Calculated properties

With HSE06+D3, we obtain for alpha-CF4 (4 GPa) a mass density of 2.787 g/cc, an average nearest-neighbor distance of 1.322 Å, a shortest C nearest-neighbour distance of 1.322 Å and a distance from carbon to the furthest atom in its first coordination sphere of 1.322 Å.
Calculations on TaLaP2 in No. 166 with DFT-PBEsol yield a mass density of 7.968 g/cc, an average nearest-neighbor distance of 2.638 Å, a cell length a of 3.793 Å, a unit cell dimension c of 19.16 Å and a mean Ta-site bond distance (CN = 6) of 2.558 Å.
Calculations on SnVTeS2Se in No. 8 with r2SCAN+rVV10 yield a mass density of 5.118 g/cc, an average nearest-neighbor distance of 2.493 Å, a cell length a of 11.88 Å, a unit cell dimension b of 7.294 Å, a unit cell dimension c of 8.861 Å and a conventional unit cell angle β of 131.9 °.
Calculations on Mg2SnS2Te in I4/mmm with DFT-r2SCAN yield a mass density of 4.211 g/cc, an average nearest-neighbor distance of 2.591 Å, a cell length a of 4.149 Å, a unit cell dimension c of 16.45 Å and a mean Mg-site bond distance (CN = 6) of 2.852 Å.
Experimentally, MgSb2O6 (bystromite, P42/mnm) has a density of 5.7 g/cm³ (natural mineral). Calculations on MgSb2O6 in No. 113 with DFT-r2SCAN yield a mass density of 5.831 g/cc, an average nearest-neighbor distance of 1.934 Å, a cell length a of 4.688 Å, a unit cell dimension c of 9.427 Å and a mean Sb-site bond distance (CN = 6) of 2.005 Å.
With DFT-r2SCAN, we obtain for V4Mo3Cu in P4/mmm a mass density of 8.246 g/cc, an average nearest-neighbor distance of 2.621 Å, a cell length a of 3.078 Å, a unit cell dimension c of 11.80 Å and a mean Cu-site bond distance (CN = 14) of 2.770 Å.
Calculations on CuAuBr6 in No. 143 with DFT-r2SCAN yield a mass density of 5.698 g/cc, an average nearest-neighbor distance of 2.542 Å, a cell length a of 6.582 Å and a unit cell dimension c of 17.24 Å.
Calculations on Cu3AsSeS3 in No. 38 with DFT-r2SCAN yield a mass density of 4.843 g/cc, an average nearest-neighbor distance of 2.284 Å, a cell length a of 7.513 Å, a unit cell dimension b of 7.571 Å and a unit cell dimension c of 10.62 Å.
With DFT-PBEsol, we obtain for In2CdTe2 in P21/m a mass density of 6.707 g/cc, an average nearest-neighbor distance of 2.907 Å, a cell length a of 6.459 Å, a unit cell dimension b of 4.242 Å, a unit cell dimension c of 10.91 Å and a conventional unit cell angle β of 98.34 °.
Calculations on BiCd2PS6 in No. 36 with DFT-PBEsol yield a mass density of 4.644 g/cc, an average nearest-neighbor distance of 2.307 Å, a cell length a of 10.59 Å, a unit cell dimension b of 13.22 Å, a unit cell dimension c of 6.712 Å and a S-site bond distance averaged over the first neighbor shell of 2.458 Å.
With DFT-r2SCAN, we obtain for Ba2Pt4CuGe3 in P-4m2 a mass density of 10.79 g/cc, an average nearest-neighbor distance of 2.725 Å, a cell length a of 4.464 Å, a unit cell dimension c of 10.32 Å and a Pt-site bond distance averaged over the first neighbor shell of 2.574 Å.
With DFT-r2SCAN, we obtain for Al2Nb5W in No. 115 a mass density of 8.554 g/cc, an average nearest-neighbor distance of 2.603 Å, a cell length a of 5.109 Å, a unit cell dimension c of 5.224 Å and a mean Nb-site bond distance (CN = 14) of 2.996 Å.
With DFT-PBEsol, we obtain for SnHg4S4Te in No. 160 a mass density of 8.781 g/cc, an average nearest-neighbor distance of 2.743 Å, a cell length a of 3.986 Å, a unit cell dimension c of 48.52 Å and a mean Hg-site bond distance (CN = 6) of 2.805 Å.
Calculations on SnCd2GeP2Sb2 in No. 5 with DFT-r2SCAN yield a mass density of 5.290 g/cc, an average nearest-neighbor distance of 2.526 Å, a cell length a of 8.663 Å, a unit cell dimension b of 12.00 Å, a unit cell dimension c of 6.068 Å and a conventional unit cell angle β of 134.1 °.
With r2SCAN+D3(BJ), we obtain for C4H6 in No. 12 (-1.5% equibiaxial strain in (001)) a mass density of 1.051 g/cc, an average nearest-neighbor distance of 1.115 Å, a shortest H nearest-neighbour distance of 1.092 Å and a distance from hydrogen to the furthest atom in its first coordination sphere of 1.093 Å.
Calculations on Co5Pt6Si in No. 65 with DFT-r2SCAN yield a mass density of 15.38 g/cc, an average nearest-neighbor distance of 2.544 Å, a cell length a of 3.837 Å, a unit cell dimension b of 11.63 Å, a unit cell dimension c of 7.229 Å and a mean Co-site bond distance (CN = 12) of 2.675 Å.